crystal & system & functional & remark & result \\
\hline
the aqueous cleavage of the Si-O bond of Si(CH3)(OH)2-OSi(OH)3 (a cluster model of a low-k organosilicate) by HF2⁻ with NH4⁺ & 3 further explicit waters, etchant at 1 mol/L, its parts already together, associative path & ωB97M-V/SMD//B3LYP-D4 & this method missed its lab check & gas-phase electronic contribution to ΔG‡ at 25 °C -45.1 kJ/mol; solvation contribution to the Gibbs free energy of activation (implicit solvent, 25 °C) 20.8 kJ/mol; contribution of the zero-point energy change to the free energy of activation at 25 °C 16.3 kJ/mol; thermal enthalpy component of the free energy barrier at 25 °C -6.9 kJ/mol; −TΔS‡ at 25 °C 70.5 kJ/mol \\
SiO$_2$/Si(111) stack & Si atom (bonded to 1 F at 1.61 Å, 2 O at 1.63 Å and 1 Si at 2.32 Å; bonded to the added F; 1.3 Å into the amorphous SiO2 from the interface) at a Si dangling bond (backed by two O and one Si) with added F (charge 0; 1.6 Å into the amorphous SiO2 from the interface) in a stack & r2SCAN ΔSCF on HSE06 geometries & atoms' shifts narrowly missed their lab check; one small model of the interface; the frozen core made Si's shifts 12% too large in test molecules; includes this model's interface dipole & Si 2p XPS chemical shift from the mean binding energy inside the defect-free silicon 3.15 eV \\
gas-phase protolysis YCp3 + HI → YCp2I + CpH & - & ωB97M-V//ωB97X-D3(BJ) & this method missed its lab check on activation energies & enthalpy barrier at 298 K with respect to the free reactants on the singlet potential energy surface 2.4 kJ/mol \\
amorphous In-Ga mixed oxide with a molar In-to-Ga ratio of 1:1 & O atom (bonded to 2 In and 1 Ga; 3.47 Å from the defect) at interstitial H (charge +1; as a hydroxyl; nearest metals In at 2.5 Å, Ga at 2.5 Å, Ga at 2.7 Å, Ga at 3.1 Å and Ga at 3.1 Å) & r²SCAN & not checked against measurements; a learned potential made the glass; includes a lasting rearrangement of the glass; without the cell's charged background, about 0.2 eV higher per unit of positive charge; with the core hole its sign may differ & initial-state chemical shift of the O 1s binding energy from its mean in the defect-free film 0.47 eV; initial-state O 1s core-level binding energy shift relative to the same atom in the defect-free structure 0.43 eV \\